DFT results

At the HSE06 + spin-orbit coupling level, hole carriers in Ge2N2Sr3 in P2_1/m, monoclinic shows a 900 K Seebeck coefficient when doped to 1e+18 carriers per cubic centimeter of -9 μV K⁻¹.

At the HSE06 + spin-orbit coupling level, hole carriers in elpasolite-type F6H8InN2Na (remark: The holes are so heavy that they may hop rather than move in bands, which the calculation assumes) shows a 900 K Seebeck coefficient when doped to 1e+18 carriers per cubic centimeter of 958 μV K⁻¹, a 900 K Seebeck coefficient when doped to 1e+19 carriers per cubic centimeter of 760 μV K⁻¹, a 900 K Seebeck coefficient when doped to 1e+20 carriers per cubic centimeter of 561 μV K⁻¹ and a 900 K Seebeck coefficient when doped to 1e+21 carriers per cubic centimeter of 362 μV K⁻¹.

According to HSE06 + spin-orbit coupling, holes in Ba3ZnNb2O9 in P-3m1 has a 900 K Seebeck coefficient when doped to 1e+18 carriers per cubic centimeter of 852 μV K⁻¹, a 900 K Seebeck coefficient when doped to 1e+19 carriers per cubic centimeter of 653 μV K⁻¹, a 900 K Seebeck coefficient when doped to 1e+20 carriers per cubic centimeter of 455 μV K⁻¹ and a 900 K Seebeck coefficient when doped to 1e+21 carriers per cubic centimeter of 258 μV K⁻¹.

According to HSE06 + spin-orbit coupling, hole carriers in CdCs2O6Se2 in R-3m, rhombohedral (remark: The holes are so heavy that they may hop rather than move in bands, which the calculation assumes) has a 900 K Seebeck coefficient when doped to 1e+18 carriers per cubic centimeter of 875 μV K⁻¹, a 900 K Seebeck coefficient when doped to 1e+19 carriers per cubic centimeter of 676 μV K⁻¹, a 900 K Seebeck coefficient when doped to 1e+20 carriers per cubic centimeter of 478 μV K⁻¹ and a 900 K Seebeck coefficient when doped to 1e+21 carriers per cubic centimeter of 277 μV K⁻¹.